Simulation summary

* orthorhombic W2Nb (Cmmm): HSE06 frequency of the lowest Γ-point optical mode (negative values denote imaginary frequencies) 122.7 cm^-1